Relaxed structures from a DFT study of these cases:
- the reaction Ga(dmae)2* + F* + Hdmae(g) → Ga(dmae)3* + HF(g) (dmae = 2-dimethylaminoethoxide) at a top Ga atom (originally bonded to 5 F) on GaF3(01-12) at its fivefold site
- the reaction Ga(dmae)3* → Ga vacancy + Ga(dmae)3(g) (dmae = 2-dimethylaminoethoxide) at a top Ga atom (originally bonded to 5 F) on GaF3(01-12) at its fivefold site
- the reaction Ga* + 3 F* → Ga vacancy + GaF3(g) at a top Ga atom (originally bonded to 5 F) on GaF3(01-12) at its fivefold site
- the reaction Ga* + 3 F* + 3 Hdmae(g) → Ga vacancy + Ga(dmae)3(g) + 3 HF(g) (dmae = 2-dimethylaminoethoxide) at a top Ga atom (originally bonded to 5 F) on GaF3(01-12) at its fivefold site
- the vacancy left by removing a top Ga atom (originally bonded to 5 F) and 3 F on GaF3(01-12) at its fivefold site
- the etch reaction GaF3(s) + 3 Hdmae(g) → Ga(dmae)3(g) + 3 HF(g) (dmae = 2-dimethylaminoethoxide) of bulk GaF3 (R-3c)
- a top Ga atom (originally bonded to 5 F) carrying 2 dmae (the surface has 2 F fewer; dmae = 2-dimethylaminoethoxide) on GaF3(01-12) at its fivefold site
- a top Ga atom (originally bonded to 5 F) carrying 3 dmae (the surface has 3 F fewer; dmae = 2-dimethylaminoethoxide) on GaF3(01-12) at its fivefold site

They can include metastable forms and reference structures, such as a clean host or a free molecule. Learned potentials proposed many of the starting structures, and made any amorphous part.

A slab (C12F141Ga48H30N3O3), relaxed in r2SCAN+rVV10 with the first 56 atoms held:
237
Lattice="14.2072 0 0 0.9766 14.1736 0 0 0 30" pbc="T T F"
F 6.819 0.623 6
F 13.922 0.623 6
F 3.511 4.167 6.001
F 10.614 4.166 6
F 7.306 7.71 6
F 14.411 7.71 6
F 3.999 11.253 6
F 11.103 11.253 6
F 2.131 0.551 7.268
F 9.235 0.551 7.268
F 4.355 1.89 7.332
F 11.459 1.89 7.331
F 5.927 4.095 7.269
F 13.031 4.095 7.268
F 1.047 5.433 7.332
F 8.151 5.433 7.331
F 2.62 7.638 7.269
F 9.723 7.638 7.268
F 4.843 8.977 7.332
F 11.947 8.977 7.331
F 6.415 11.182 7.269
F 13.519 11.181 7.269
F 1.536 12.52 7.332
F 8.639 12.52 7.331
Ga 0.254 0.226 7.605
Ga 7.357 0.226 7.605
Ga 4.05 3.77 7.606
Ga 11.153 3.77 7.605
Ga 0.742 7.313 7.606
Ga 7.846 7.313 7.605
Ga 4.538 10.857 7.606
Ga 11.642 10.857 7.605
Ga 3.792 0.278 8.02
Ga 10.896 0.278 8.02
Ga 0.484 3.821 8.02
Ga 7.588 3.821 8.02
Ga 4.28 7.365 8.02
Ga 11.384 7.365 8.02
Ga 0.973 10.908 8.02
Ga 8.076 10.908 8.02
F 7.137 2.047 8.249
F 14.241 2.047 8.249
F 2.252 3.317 8.225
F 9.355 3.317 8.225
F 3.829 5.591 8.25
F 10.933 5.591 8.249
F 6.048 6.86 8.226
F 13.151 6.86 8.225
F 7.626 9.134 8.249
F 14.729 9.134 8.25
F 2.74 10.403 8.226
F 9.844 10.403 8.225
F 4.318 12.678 8.249
F 11.421 12.678 8.249
F 6.536 13.947 8.225
F 13.639 13.947 8.225
F 4.584 3.443 9.457
F 11.636 3.459 9.502
F 1.24 7.033 9.509
F 8.322 7.037 9.53
F 5.075 10.537 9.463
F 12.167 10.528 9.459
F 1.764 14.055 9.457
F 8.856 14.07 9.464
F 3.413 0.877 9.711
F 10.519 0.855 9.718
F 7.241 4.419 9.714
F 14.303 4.428 9.691
F 3.944 8.023 9.689
F 10.956 7.979 9.689
F 7.7 11.494 9.716
F 14.782 11.56 9.686
F 13.341 7.983 10.744
F 1.019 2.215 10.831
F 2.477 4.414 10.823
F 1.54 9.363 10.788
F 2.959 11.544 10.838
F 12.875 0.837 10.861
F 5.769 0.89 10.862
F 8.127 2.232 10.865
F 9.584 4.427 10.944
F 4.829 5.797 10.869
F 11.915 5.759 10.895
F 10.058 11.516 10.854
F 5.299 12.886 10.878
F 12.401 12.86 10.901
F 6.27 7.996 11.012
F 8.596 9.326 10.958
Ga 0.477 0.453 11.196
Ga 7.579 0.471 11.211
Ga 4.273 4.019 11.203
Ga 4.754 11.107 11.201
Ga 11.856 11.079 11.205
Ga 11.387 3.993 11.311
Ga 0.924 7.591 11.337
Ga 0.725 4.015 11.429
Ga 8.089 7.545 11.35
Ga 4.487 7.576 11.435
Ga 11.648 7.558 11.399
Ga 1.204 11.072 11.407
Ga 4.027 0.486 11.477
Ga 11.127 0.459 11.488
Ga 7.83 4.008 11.488
Ga 8.309 11.112 11.483
F 3.739 2.305 11.84
F 13.15 3.52 11.794
F 6.011 3.581 11.803
F 0.42 5.803 11.831
F 2.732 7.133 11.792
F 11.343 9.384 11.844
F 13.611 10.689 11.81
F 8.009 12.944 11.827
F 9.319 0.04 11.852
F 2.217 0.067 11.85
F 10.836 2.259 11.866
F 7.511 5.825 11.854
F 9.869 7.127 11.858
F 4.22 9.413 11.856
F 6.491 10.716 11.855
F 0.962 12.905 11.859
F 7.193 1.1 12.986
F 14.266 1.085 12.977
F 3.895 4.632 12.981
F 0.604 8.272 12.951
F 11.496 11.707 12.996
F 4.357 11.768 12.975
F 1.284 3.523 13.146
F 11.12 4.502 13.116
F 12.338 7.256 13.109
F 8.327 3.608 13.233
F 4.921 7.232 13.25
F 7.839 8.114 13.17
F 1.789 10.754 13.195
F 8.881 10.849 13.228
F 4.539 0.139 13.251
F 11.672 0.138 13.272
F 1.783 5.873 14.342
F 13.89 11.747 14.305
F 6.236 4.555 14.394
F 13.417 4.679 14.369
F 8.535 5.958 14.358
F 6.76 11.758 14.436
F 9.592 1.046 14.522
F 2.463 1.085 14.456
F 4.844 2.436 14.508
F 10.274 8.365 14.457
F 9.155 13.12 14.493
F 11.987 2.449 14.638
F 5.341 9.576 14.566
Ga 4.978 11.378 14.637
Ga 7.766 0.735 14.676
Ga 0.658 0.875 14.665
Ga 4.444 4.246 14.674
F 12.543 9.569 14.741
Ga 12.084 11.363 14.675
F 2.033 13.189 14.662
Ga 1.023 4.365 14.862
Ga 11.972 7.704 14.87
Ga 1.485 11.436 14.879
Ga 11.638 4.304 14.959
Ga 4.856 7.714 15.024
Ga 8.452 7.761 14.953
Ga 4.276 0.698 15.1
Ga 11.388 0.713 15.104
Ga 8.059 4.267 15.059
F 11.074 6.108 15.09
Ga 8.565 11.354 15.078
F 8.052 9.584 15.338
F 3.283 10.977 15.32
F 6.117 0.256 15.39
F 7.592 2.375 15.448
F 0.524 2.528 15.439
F 2.838 3.774 15.441
F 9.865 3.784 15.37
F 10.439 10.941 15.388
F 13.289 0.333 15.45
F 4.4 5.896 15.52
H 1.112 7.372 15.546
F 6.564 7.432 15.497
H 14.432 8.883 15.532
F 4.784 13.023 15.455
F 11.999 13.004 15.473
F 3.499 8.321 15.92
O 13.315 7.182 16.017
C 14.556 7.947 16.064
F 0.896 10.993 16.456
F 0.596 4.806 16.611
F 8.988 7.421 16.587
F 3.857 1.204 16.724
F 7.591 4.702 16.689
F 8.255 11.928 16.706
F 11.055 1.036 16.802
O 12.144 4.552 16.773
H 2.388 6.35 16.867
H 11.472 8.717 17.009
H 12.585 10.77 17.182
H 10.874 3.019 17.389
C 0.678 8.236 17.501
H 1.576 8.857 17.558
Ga 13.43 5.792 17.657
H 13.256 2.497 17.759
C 11.553 3.753 17.811
H 10.514 6.677 17.835
C 2.263 6.453 17.937
H 14.051 8.752 17.986
H 10.103 9.09 18.039
H 11.127 11.355 18.041
C 11.134 8.698 18.058
C 12.111 10.875 18.169
H 1.174 3.268 18.294
N 0.911 6.968 18.255
H 3.008 7.163 18.308
H 2.413 5.486 18.409
C 12.697 3.065 18.504
H 10.991 4.411 18.481
C 11.093 7.257 18.558
O 12.363 6.709 18.808
N 12.042 9.567 18.793
H 12.755 11.535 18.752
N 13.607 4.089 19.093
H 12.357 2.375 19.284
C 0.737 3.49 19.265
H 10.527 7.23 19.5
C 0.876 7.3 19.696
H 0.659 2.567 19.85
H 1.382 4.182 19.804
H 1.591 8.104 19.896
H 14.076 7.61 19.963
C 11.678 9.671 20.195
H 12.068 4.826 20.338
H 1.173 6.427 20.276
H 10.657 10.064 20.342
C 13.085 4.457 20.427
H 11.74 8.689 20.666
H 12.378 10.338 20.7
H 13.69 5.25 20.858
H 13.113 3.578 21.081

A slab (C12F141Ga48H30N3O3), relaxed in r2SCAN+rVV10 with the first 56 atoms held:
237
Lattice="14.2072 0 0 0.9766 14.1736 0 0 0 30" pbc="T T F"
F 6.819 0.623 6
F 13.922 0.623 6
F 3.511 4.167 6.001
F 10.614 4.166 6
F 7.306 7.71 6
F 14.411 7.71 6
F 3.999 11.253 6
F 11.103 11.253 6
F 2.131 0.551 7.268
F 9.235 0.551 7.268
F 4.355 1.89 7.332
F 11.459 1.89 7.331
F 5.927 4.095 7.269
F 13.031 4.095 7.268
F 1.047 5.433 7.332
F 8.151 5.433 7.331
F 2.62 7.638 7.269
F 9.723 7.638 7.268
F 4.843 8.977 7.332
F 11.947 8.977 7.331
F 6.415 11.182 7.269
F 13.519 11.181 7.269
F 1.536 12.52 7.332
F 8.639 12.52 7.331
Ga 0.254 0.226 7.605
Ga 7.357 0.226 7.605
Ga 4.05 3.77 7.606
Ga 11.153 3.77 7.605
Ga 0.742 7.313 7.606
Ga 7.846 7.313 7.605
Ga 4.538 10.857 7.606
Ga 11.642 10.857 7.605
Ga 3.792 0.278 8.02
Ga 10.896 0.278 8.02
Ga 0.484 3.821 8.02
Ga 7.588 3.821 8.02
Ga 4.28 7.365 8.02
Ga 11.384 7.365 8.02
Ga 0.973 10.908 8.02
Ga 8.076 10.908 8.02
F 7.137 2.047 8.249
F 14.241 2.047 8.249
F 2.252 3.317 8.225
F 9.355 3.317 8.225
F 3.829 5.591 8.25
F 10.933 5.591 8.249
F 6.048 6.86 8.226
F 13.151 6.86 8.225
F 7.626 9.134 8.249
F 14.729 9.134 8.25
F 2.74 10.403 8.226
F 9.844 10.403 8.225
F 4.318 12.678 8.249
F 11.421 12.678 8.249
F 6.536 13.947 8.225
F 13.639 13.947 8.225
F 12.171 10.531 9.446
F 4.584 3.448 9.464
F 11.652 3.448 9.487
F 1.24 7.032 9.516
F 8.318 7.029 9.51
F 5.071 10.536 9.462
F 1.764 14.057 9.459
F 8.851 14.073 9.467
F 10.51 0.844 9.716
F 3.413 0.878 9.713
F 7.229 4.419 9.712
F 14.318 4.426 9.696
F 10.995 7.941 9.709
F 3.946 8.003 9.7
F 7.694 11.501 9.714
F 14.777 11.566 9.682
F 1.029 2.209 10.844
F 2.485 4.413 10.84
F 13.345 7.963 10.789
F 1.541 9.362 10.776
F 2.953 11.544 10.832
F 10.045 11.529 10.85
F 12.872 0.824 10.862
F 5.764 0.894 10.868
F 8.123 2.234 10.873
F 9.584 4.407 10.915
F 11.935 5.746 10.95
F 4.841 5.796 10.901
F 5.295 12.888 10.883
F 12.396 12.85 10.901
F 6.258 7.992 10.978
F 8.596 9.331 10.955
Ga 0.474 0.449 11.199
Ga 7.573 0.473 11.214
Ga 4.279 4.019 11.215
Ga 4.744 11.106 11.198
Ga 11.846 11.073 11.189
Ga 11.395 3.971 11.281
Ga 8.078 7.547 11.314
Ga 0.933 7.587 11.346
Ga 0.73 4.011 11.441
Ga 1.194 11.066 11.398
Ga 11.12 0.442 11.484
Ga 4.022 0.487 11.48
Ga 7.833 4.016 11.478
Ga 11.655 7.546 11.471
Ga 4.493 7.577 11.462
Ga 8.3 11.118 11.479
F 10.831 2.233 11.839
F 13.16 3.493 11.779
F 6.016 3.584 11.82
F 2.746 7.121 11.81
F 9.841 7.074 11.794
F 11.323 9.392 11.79
F 6.483 10.713 11.843
F 13.601 10.686 11.798
F 7.996 12.951 11.831
F 9.308 0.032 11.856
F 2.214 0.064 11.855
F 3.741 2.306 11.851
F 0.434 5.798 11.85
F 7.509 5.829 11.853
F 4.218 9.412 11.863
F 0.955 12.901 11.859
F 7.187 1.123 12.991
F 14.256 1.079 12.984
F 3.912 4.642 13.003
F 0.659 8.29 12.957
F 11.46 11.683 12.992
F 4.342 11.763 12.972
F 11.098 4.393 13.075
F 7.726 8.122 13.119
F 1.296 3.532 13.164
F 8.313 3.661 13.241
F 12.307 7.373 13.205
F 1.78 10.763 13.184
F 8.842 10.87 13.241
F 4.531 0.146 13.26
F 11.655 0.113 13.274
F 4.944 7.27 13.31
F 10.162 8.438 13.929
F 13.405 4.641 14.334
F 13.834 11.623 14.314
F 1.778 5.885 14.388
F 8.538 6.04 14.434
F 6.725 11.772 14.387
F 2.442 1.064 14.463
F 9.574 1.053 14.518
F 4.813 2.451 14.527
F 6.248 4.554 14.479
F 9.121 13.154 14.516
F 5.391 9.579 14.562
Ga 4.949 11.368 14.637
Ga 7.745 0.776 14.687
Ga 0.637 0.863 14.675
F 11.998 2.405 14.65
Ga 4.431 4.263 14.702
Ga 12.005 11.345 14.679
F 1.994 13.165 14.659
Ga 8.567 7.87 14.812
Ga 11.635 4.259 14.909
Ga 1.002 4.374 14.879
F 10.988 6.005 14.868
Ga 1.451 11.409 14.874
Ga 11.61 7.73 14.991
F 12.309 9.563 14.962
Ga 4.253 0.696 15.105
Ga 11.368 0.682 15.101
Ga 8.078 4.284 15.072
Ga 5.016 7.723 15.101
Ga 8.499 11.408 15.08
F 9.853 3.721 15.323
F 3.261 10.926 15.295
F 6.101 0.287 15.399
F 0.527 2.52 15.45
H 14.198 8.822 15.441
F 8.087 9.585 15.369
F 10.344 11.018 15.434
F 13.273 0.315 15.463
F 7.575 2.411 15.48
F 2.83 3.81 15.488
F 4.456 5.923 15.54
H 0.845 7.302 15.543
F 4.76 13.011 15.458
F 11.998 12.979 15.473
F 6.76 7.465 15.567
C 14.301 7.921 16.032
O 13.051 7.182 16.054
F 9.941 7.819 16.152
F 3.846 8.34 16.23
F 0.893 10.981 16.464
F 0.48 4.839 16.594
F 3.834 1.193 16.731
O 12.024 4.553 16.741
F 7.756 4.812 16.717
F 8.07 11.932 16.697
F 11.007 0.971 16.798
H 2.21 6.462 16.874
H 10.878 2.901 17.287
C 14.658 8.274 17.45
H 1.351 8.893 17.483
Ga 13.241 5.814 17.64
H 13.295 2.525 17.65
C 11.504 3.659 17.742
H 7.962 8.545 17.803
H 10.278 6.37 17.933
C 2.057 6.547 17.943
H 13.832 8.815 17.915
H 8.149 6.819 18.217
N 0.683 7.029 18.239
H 1.155 3.374 18.284
H 2.773 7.272 18.337
C 12.691 3.022 18.411
H 10.894 4.235 18.441
H 2.219 5.578 18.405
H 10.446 8.789 18.378
C 7.942 7.807 18.626
O 12.146 6.717 18.786
C 10.739 6.706 18.867
N 13.524 4.078 19.048
H 6.932 7.795 19.04
H 12.389 2.277 19.155
C 0.68 3.55 19.245
C 10.267 8.108 19.232
H 8.626 10.256 19.453
H 10.396 6.027 19.668
C 0.627 7.371 19.678
N 8.884 8.149 19.681
H 0.638 2.609 19.806
H 1.269 4.262 19.822
H 13.815 7.639 19.943
H 1.312 8.201 19.877
H 10.895 8.452 20.059
C 8.566 9.461 20.218
H 11.911 4.684 20.275
H 0.951 6.512 20.263
C 12.952 4.393 20.374
H 7.551 9.456 20.619
H 13.489 5.224 20.823
H 13.028 3.514 21.023
H 9.256 9.706 21.027

A slab (C12F141Ga48H30N3O3), relaxed in r2SCAN+rVV10 with the first 56 atoms held:
237
Lattice="14.2072 0 0 0.9766 14.1736 0 0 0 30" pbc="T T F"
F 6.819 0.623 6
F 13.922 0.623 6
F 3.511 4.167 6.001
F 10.614 4.166 6
F 7.306 7.71 6
F 14.411 7.71 6
F 3.999 11.253 6
F 11.103 11.253 6
F 2.131 0.551 7.268
F 9.235 0.551 7.268
F 4.355 1.89 7.332
F 11.459 1.89 7.331
F 5.927 4.095 7.269
F 13.031 4.095 7.268
F 1.047 5.433 7.332
F 8.151 5.433 7.331
F 2.62 7.638 7.269
F 9.723 7.638 7.268
F 4.843 8.977 7.332
F 11.947 8.977 7.331
F 6.415 11.182 7.269
F 13.519 11.181 7.269
F 1.536 12.52 7.332
F 8.639 12.52 7.331
Ga 0.254 0.226 7.605
Ga 7.357 0.226 7.605
Ga 4.05 3.77 7.606
Ga 11.153 3.77 7.605
Ga 0.742 7.313 7.606
Ga 7.846 7.313 7.605
Ga 4.538 10.857 7.606
Ga 11.642 10.857 7.605
Ga 3.792 0.278 8.02
Ga 10.896 0.278 8.02
Ga 0.484 3.821 8.02
Ga 7.588 3.821 8.02
Ga 4.28 7.365 8.02
Ga 11.384 7.365 8.02
Ga 0.973 10.908 8.02
Ga 8.076 10.908 8.02
F 7.137 2.047 8.249
F 14.241 2.047 8.249
F 2.252 3.317 8.225
F 9.355 3.317 8.225
F 3.829 5.591 8.25
F 10.933 5.591 8.249
F 6.048 6.86 8.226
F 13.151 6.86 8.225
F 7.626 9.134 8.249
F 14.729 9.134 8.25
F 2.74 10.403 8.226
F 9.844 10.403 8.225
F 4.318 12.678 8.249
F 11.421 12.678 8.249
F 6.536 13.947 8.225
F 13.639 13.947 8.225
F 4.581 3.444 9.459
F 11.641 3.456 9.496
F 1.244 7.033 9.508
F 8.322 7.038 9.532
F 5.073 10.537 9.464
F 12.167 10.527 9.456
F 1.763 14.056 9.458
F 8.854 14.068 9.464
F 3.412 0.874 9.713
F 10.516 0.855 9.717
F 7.237 4.418 9.713
F 14.308 4.428 9.692
F 3.952 8.016 9.694
F 10.955 7.98 9.688
F 7.701 11.49 9.719
F 14.78 11.562 9.684
F 13.345 7.985 10.74
F 1.019 2.216 10.835
F 2.478 4.415 10.83
F 1.541 9.365 10.783
F 2.958 11.543 10.837
F 12.873 0.837 10.86
F 5.766 0.886 10.865
F 8.124 2.228 10.863
F 9.582 4.424 10.932
F 4.831 5.795 10.882
F 11.919 5.761 10.889
F 10.054 11.514 10.854
F 5.298 12.883 10.883
F 12.398 12.86 10.9
F 6.272 7.993 11.023
F 8.599 9.323 10.964
Ga 0.476 0.455 11.197
Ga 7.576 0.467 11.212
Ga 4.273 4.017 11.208
Ga 4.752 11.104 11.202
Ga 11.853 11.08 11.2
Ga 11.387 3.993 11.298
Ga 0.928 7.592 11.333
Ga 0.725 4.016 11.435
Ga 8.092 7.542 11.353
Ga 4.49 7.574 11.447
Ga 11.652 7.559 11.395
Ga 1.201 11.073 11.403
Ga 4.024 0.483 11.48
Ga 11.124 0.459 11.486
Ga 7.83 4.005 11.484
Ga 8.308 11.109 11.489
F 9.316 0.038 11.85
F 3.737 2.302 11.843
F 13.149 3.52 11.79
F 6.01 3.578 11.803
F 0.421 5.807 11.831
F 2.734 7.132 11.796
F 11.343 9.385 11.839
F 13.608 10.689 11.806
F 8.007 12.94 11.83
F 2.214 0.065 11.852
F 10.834 2.259 11.859
F 7.514 5.823 11.851
F 9.874 7.124 11.858
F 4.219 9.41 11.86
F 6.489 10.71 11.854
F 0.959 12.906 11.858
F 0.613 8.279 12.947
F 7.188 1.095 12.988
F 14.263 1.086 12.979
F 3.896 4.628 12.988
F 11.48 11.702 12.993
F 4.353 11.758 12.978
F 11.115 4.509 13.093
F 12.36 7.286 13.105
F 1.279 3.526 13.153
F 8.318 3.601 13.227
F 7.841 8.111 13.174
F 1.784 10.758 13.191
F 8.878 10.846 13.238
F 4.53 0.136 13.257
F 11.667 0.13 13.267
F 4.92 7.238 13.272
F 1.796 5.867 14.34
F 8.527 5.952 14.342
F 13.877 11.751 14.283
F 6.232 4.543 14.407
F 13.418 4.696 14.351
F 10.28 8.395 14.401
F 6.751 11.739 14.425
F 9.584 1.04 14.508
F 2.454 1.089 14.459
F 4.831 2.431 14.519
F 9.145 13.117 14.506
F 11.988 2.448 14.593
F 5.344 9.566 14.584
Ga 4.969 11.367 14.643
Ga 7.758 0.733 14.68
Ga 0.651 0.887 14.671
Ga 4.436 4.241 14.684
Ga 12.071 11.381 14.671
F 2.023 13.194 14.671
F 12.524 9.594 14.833
Ga 11.636 4.302 14.929
Ga 1.014 4.372 14.874
Ga 11.948 7.72 14.858
Ga 8.48 7.75 14.947
Ga 1.47 11.444 14.871
F 11.076 6.112 15.043
Ga 4.266 0.691 15.107
Ga 11.383 0.725 15.092
Ga 8.058 4.262 15.057
Ga 4.89 7.703 15.054
Ga 8.554 11.348 15.089
F 9.863 3.775 15.334
F 3.266 10.966 15.314
F 6.108 0.257 15.392
F 0.516 2.542 15.447
H 14.464 8.846 15.441
F 8.075 9.565 15.358
F 10.436 10.97 15.421
F 13.282 0.345 15.451
F 7.59 2.374 15.454
F 2.83 3.78 15.458
F 4.413 5.89 15.535
H 1.071 7.296 15.524
F 6.604 7.425 15.528
F 4.777 13.012 15.457
F 12.01 13.013 15.48
O 13.273 7.233 16.037
C 14.551 7.934 16.02
F 3.565 8.305 16.006
F 0.862 10.978 16.435
F 9.154 7.388 16.531
F 0.564 4.859 16.609
F 3.836 1.19 16.73
O 12.141 4.527 16.728
F 7.618 4.72 16.688
F 8.19 11.923 16.704
F 11.046 1.066 16.783
H 2.384 6.351 16.956
H 10.813 3.046 17.357
C 0.719 8.267 17.435
H 1.666 8.812 17.451
Ga 13.339 5.83 17.633
H 13.169 2.518 17.84
C 11.48 3.79 17.775
H 10.822 7.988 17.771
H 14.161 8.895 17.888
C 2.201 6.463 18.018
N 0.847 7.024 18.25
H 8.686 8.835 18.252
H 1.078 3.358 18.353
H 10.908 4.494 18.385
H 2.944 7.153 18.427
H 12.313 8.703 18.406
C 12.59 3.124 18.538
H 2.294 5.495 18.5
C 11.545 7.938 18.596
H 9.296 6.298 18.701
O 12.113 6.649 18.7
N 13.489 4.17 19.112
H 12.219 2.474 19.338
C 0.619 3.577 19.314
C 8.562 8.864 19.343
H 7.525 8.602 19.566
C 0.741 7.393 19.676
H 8.736 9.886 19.688
C 9.151 6.562 19.759
H 0.533 2.652 19.893
H 1.247 4.27 19.871
H 13.924 7.678 19.905
H 1.425 8.219 19.894
C 10.842 8.296 19.92
H 8.11 6.35 20.012
N 9.439 7.954 20.064
H 10.927 9.374 20.088
H 11.925 4.913 20.316
H 1.026 6.541 20.291
C 12.945 4.562 20.432
H 9.789 5.921 20.373
H 11.407 7.794 20.718
H 13.531 5.374 20.852
H 12.98 3.7 21.107

A slab (C12F141Ga48H30N3O3), relaxed in r2SCAN+rVV10 with the first 56 atoms held:
237
Lattice="14.2072 0 0 0.9766 14.1736 0 0 0 30" pbc="T T F"
F 6.819 0.623 6
F 13.922 0.623 6
F 3.511 4.167 6.001
F 10.614 4.166 6
F 7.306 7.71 6
F 14.411 7.71 6
F 3.999 11.253 6
F 11.103 11.253 6
F 2.131 0.551 7.268
F 9.235 0.551 7.268
F 4.355 1.89 7.332
F 11.459 1.89 7.331
F 5.927 4.095 7.269
F 13.031 4.095 7.268
F 1.047 5.433 7.332
F 8.151 5.433 7.331
F 2.62 7.638 7.269
F 9.723 7.638 7.268
F 4.843 8.977 7.332
F 11.947 8.977 7.331
F 6.415 11.182 7.269
F 13.519 11.181 7.269
F 1.536 12.52 7.332
F 8.639 12.52 7.331
Ga 0.254 0.226 7.605
Ga 7.357 0.226 7.605
Ga 4.05 3.77 7.606
Ga 11.153 3.77 7.605
Ga 0.742 7.313 7.606
Ga 7.846 7.313 7.605
Ga 4.538 10.857 7.606
Ga 11.642 10.857 7.605
Ga 3.792 0.278 8.02
Ga 10.896 0.278 8.02
Ga 0.484 3.821 8.02
Ga 7.588 3.821 8.02
Ga 4.28 7.365 8.02
Ga 11.384 7.365 8.02
Ga 0.973 10.908 8.02
Ga 8.076 10.908 8.02
F 7.137 2.047 8.249
F 14.241 2.047 8.249
F 2.252 3.317 8.225
F 9.355 3.317 8.225
F 3.829 5.591 8.25
F 10.933 5.591 8.249
F 6.048 6.86 8.226
F 13.151 6.86 8.225
F 7.626 9.134 8.249
F 14.729 9.134 8.25
F 2.74 10.403 8.226
F 9.844 10.403 8.225
F 4.318 12.678 8.249
F 11.421 12.678 8.249
F 6.536 13.947 8.225
F 13.639 13.947 8.225
F 12.174 10.528 9.441
F 4.583 3.45 9.466
F 11.654 3.443 9.483
F 1.241 7.033 9.515
F 8.307 7.034 9.517
F 5.071 10.536 9.463
F 1.765 14.059 9.46
F 8.852 14.071 9.466
F 10.509 0.847 9.715
F 3.413 0.877 9.714
F 7.231 4.418 9.714
F 14.322 4.423 9.699
F 10.989 7.949 9.703
F 3.951 7.999 9.703
F 7.691 11.498 9.714
F 14.778 11.569 9.681
F 1.031 2.211 10.85
F 2.487 4.414 10.846
F 13.343 7.963 10.779
F 1.541 9.364 10.773
F 2.954 11.546 10.831
F 10.043 11.523 10.841
F 12.874 0.825 10.861
F 5.765 0.891 10.866
F 8.125 2.233 10.874
F 9.584 4.401 10.912
F 11.936 5.742 10.933
F 4.842 5.797 10.91
F 5.295 12.887 10.884
F 12.395 12.851 10.889
F 6.257 7.992 10.998
F 8.594 9.326 10.967
Ga 0.476 0.452 11.201
Ga 7.574 0.471 11.212
Ga 4.281 4.019 11.219
Ga 4.744 11.106 11.198
Ga 11.846 11.072 11.18
Ga 11.396 3.97 11.275
Ga 8.075 7.544 11.332
Ga 0.929 7.59 11.343
Ga 0.733 4.013 11.448
Ga 1.196 11.068 11.397
Ga 11.122 0.44 11.479
Ga 4.022 0.487 11.481
Ga 7.834 4.014 11.481
Ga 11.65 7.542 11.457
Ga 4.49 7.577 11.473
Ga 8.3 11.115 11.477
F 10.835 2.232 11.839
F 13.16 3.495 11.779
F 6.018 3.58 11.82
F 0.433 5.801 11.849
F 2.742 7.125 11.811
F 9.841 7.057 11.776
F 11.329 9.39 11.786
F 6.483 10.714 11.846
F 13.601 10.689 11.795
F 7.998 12.948 11.83
F 9.31 0.03 11.85
F 2.215 0.065 11.858
F 3.743 2.306 11.853
F 7.509 5.823 11.865
F 4.215 9.414 11.865
F 0.956 12.904 11.859
F 7.187 1.123 12.986
F 14.259 1.084 12.987
F 3.915 4.64 13.008
F 0.649 8.296 12.951
F 11.455 11.693 12.976
F 4.345 11.765 12.974
F 11.097 4.399 13.068
F 7.728 8.103 13.144
F 1.297 3.543 13.174
F 8.32 3.668 13.246
F 12.31 7.349 13.184
F 1.787 10.764 13.18
F 8.843 10.863 13.238
F 4.53 0.147 13.262
F 11.663 0.103 13.265
F 4.93 7.275 13.325
F 10.149 8.414 13.885
F 13.412 4.638 14.332
F 13.844 11.637 14.292
F 1.782 5.898 14.397
F 6.731 11.764 14.398
F 2.446 1.075 14.473
F 9.579 1.051 14.499
F 4.818 2.452 14.537
F 6.253 4.557 14.472
F 8.55 6.045 14.496
F 9.135 13.149 14.489
F 11.993 2.395 14.642
F 5.386 9.578 14.571
Ga 4.951 11.368 14.638
Ga 7.751 0.766 14.678
Ga 0.64 0.877 14.679
Ga 4.436 4.266 14.707
Ga 12.017 11.341 14.653
F 2 13.176 14.657
Ga 11.636 4.252 14.894
Ga 1.004 4.391 14.896
F 10.999 5.999 14.883
Ga 8.585 7.879 14.852
F 12.333 9.558 14.895
Ga 1.455 11.423 14.866
Ga 11.621 7.733 14.954
Ga 4.259 0.696 15.108
Ga 11.369 0.67 15.089
Ga 8.076 4.275 15.083
Ga 5.025 7.721 15.119
Ga 8.516 11.41 15.071
F 9.855 3.72 15.33
F 3.259 10.928 15.295
F 6.106 0.274 15.388
H 14.214 8.808 15.402
F 8.1 9.595 15.391
F 10.361 11.003 15.419
F 13.276 0.322 15.465
F 7.578 2.396 15.472
F 0.528 2.533 15.461
F 2.833 3.817 15.492
F 4.763 13.009 15.458
F 12.004 12.966 15.458
F 4.465 5.921 15.554
H 0.874 7.306 15.599
F 6.767 7.48 15.591
O 13.061 7.176 16.02
C 14.299 7.929 16.03
F 10.043 7.901 16.121
F 3.876 8.333 16.275
F 0.884 10.998 16.453
F 0.495 4.877 16.612
F 3.846 1.184 16.738
O 12.055 4.512 16.72
F 7.72 4.751 16.735
F 8.116 11.969 16.685
F 10.982 0.924 16.787
H 2.178 6.528 17.004
H 10.993 2.798 17.233
C 14.578 8.325 17.452
H 1.26 8.954 17.524
Ga 13.188 5.839 17.623
H 13.416 2.564 17.669
C 11.56 3.59 17.704
H 10.21 6.159 17.679
H 13.722 8.866 17.861
C 1.969 6.638 18.062
H 8.518 9.953 18.143
N 0.572 7.097 18.276
H 6.908 9.241 18.282
C 12.759 3.024 18.409
H 1.201 3.507 18.388
H 10.895 4.123 18.386
H 10.413 8.64 18.391
H 2.649 7.388 18.473
N 8.485 7.886 18.488
H 2.129 5.685 18.556
C 10.563 6.53 18.648
O 11.966 6.692 18.692
C 7.925 9.212 18.678
H 6.643 6.97 18.817
H 8.018 5.884 18.919
C 9.873 7.86 18.931
H 12.477 2.265 19.147
N 13.51 4.126 19.071
C 7.675 6.888 19.165
C 0.677 3.656 19.328
H 10.248 5.798 19.41
C 14.628 7.459 19.703
H 7.885 9.502 19.745
H 0.651 2.709 19.88
H 1.21 4.386 19.935
H 13.587 7.698 19.904
H 1.067 8.313 19.927
H 9.952 8.094 20.012
H 11.829 4.697 20.218
H 0.737 6.62 20.321
H 7.682 7.02 20.264
C 12.868 4.424 20.367
H 13.368 5.261 20.845
H 12.93 3.543 21.017
